Sc2InSe (R3m, #160) by r2SCAN meta-GGA -> L* value 75, a* coordinate in CIELAB color space -1, yellowness (b*) 8, C* value in CIELAB color space 9
Ba3ZnGa (Cmcm, #63) by r²SCAN+rVV10 -> L* value 83, a* coordinate in CIELAB color space -4, yellowness (b*) 2, C* value in CIELAB color space 5
Y2Pd4Ga3Ge (P-4m2, #115) by r2SCAN meta-GGA -> L* value 81, a* coordinate in CIELAB color space 1, yellowness (b*) 12, C* value in CIELAB color space 12
Ca2ZrPt4Ge3 (P-4m2, #115) by r2SCAN meta-GGA -> L* value 73, a* coordinate in CIELAB color space 0.00, yellowness (b*) -2, C* value in CIELAB color space 2
Pd4Pt2Bi (C2/m, #12) by r2SCAN meta-GGA -> L* value 84, a* coordinate in CIELAB color space 0.00, yellowness (b*) 3, C* value in CIELAB color space 3
Ta4MoRh (P4/mmm, #123) by r2SCAN meta-GGA -> L* value 82, a* coordinate in CIELAB color space 1, yellowness (b*) 6, C* value in CIELAB color space 6
Sc4BiPTe2 (P2/m, #10) by r2SCAN meta-GGA -> L* value 65, a* coordinate in CIELAB color space 2, yellowness (b*) -2, C* value in CIELAB color space 3
LaCuAs2 (Fmm2) by r2SCAN meta-GGA -> L* value 73, a* coordinate in CIELAB color space -2, yellowness (b*) -1, C* value in CIELAB color space 2
TiFeAl (Cmcm, #63) by r2SCAN meta-GGA -> L* value 76, a* coordinate in CIELAB color space 1, yellowness (b*) 0.00, C* value in CIELAB color space 1
SrNi5Sn2 (Immm, #71) by r2SCAN meta-GGA -> L* value 78, a* coordinate in CIELAB color space 3, yellowness (b*) 7, C* value in CIELAB color space 7
Zr6PdZn (Pm-3, #200) by r2SCAN meta-GGA -> L* value 86, a* coordinate in CIELAB color space 2, yellowness (b*) 5, C* value in CIELAB color space 5
Ag2AuSnSe4 (I-42m, #121) by r²SCAN+rVV10 -> L* value 52, a* coordinate in CIELAB color space 14, yellowness (b*) -2, C* value in CIELAB color space 14
Sc3InO (Pm-3m, #221) by r2SCAN meta-GGA -> L* value 78, a* coordinate in CIELAB color space -8, yellowness (b*) -1, C* value in CIELAB color space 8
La2Zn2Ge (C2/m) by r2SCAN meta-GGA -> L* value 81, a* coordinate in CIELAB color space -3, yellowness (b*) 3, C* value in CIELAB color space 4
La3Rh3Bi4 (I-43d, #220) by r²SCAN+rVV10 -> L* value 70, a* coordinate in CIELAB color space -2, yellowness (b*) -3, C* value in CIELAB color space 3
ordered Mg1.5Zn4.5Au (Immm, #71) by r2SCAN meta-GGA -> L* value 89, a* coordinate in CIELAB color space 1, yellowness (b*) 2, C* value in CIELAB color space 3
BaAg6P2 (P4/mmm, #123) by r2SCAN meta-GGA -> L* value 72, a* coordinate in CIELAB color space -2, yellowness (b*) 0.00, C* value in CIELAB color space 2
YMg3Cu (I4mm, #107) by r2SCAN meta-GGA -> L* value 81, a* coordinate in CIELAB color space 2, yellowness (b*) -4, C* value in CIELAB color space 5
LaAgAl (Imm2, #44) by r2SCAN meta-GGA -> L* value 80, a* coordinate in CIELAB color space 0.00, yellowness (b*) 1, C* value in CIELAB color space 1
YbB6 (Pm-3m) by r2SCAN meta-GGA -> L* value 55, a* coordinate in CIELAB color space 1, yellowness (b*) -12, C* value in CIELAB color space 12
Rb4Au7Sn2 (R-3m, #166) by r2SCAN meta-GGA -> L* value 68, a* coordinate in CIELAB color space -2, yellowness (b*) -12, C* value in CIELAB color space 12
Mn3PtN antiperovskite by r2SCAN meta-GGA -> L* value 77, a* coordinate in CIELAB color space 2, yellowness (b*) 4, C* value in CIELAB color space 4
ordered Y2Mg0.5Zn2.5 (P4/mmm, #123) by r2SCAN meta-GGA -> L* value 79, a* coordinate in CIELAB color space 0.00, yellowness (b*) 3, C* value in CIELAB color space 3
Pt3ZnB (C2/m, #12) by r2SCAN meta-GGA -> L* value 80, a* coordinate in CIELAB color space 1, yellowness (b*) 5, C* value in CIELAB color space 6